Simulation summary

1. Zn3Mg2Se5 (I-4m2, tetragonal), (1 0 0) facet, 4.1 Å film: DFT-PBEsol computed Eg^dir 2.550 eV
2. pyrite-type PbO2 (Pa-3), C substituting for O, 1 in 16: DFT (r2SCAN) computed electronic gap between occupied and empty levels 0.000 eV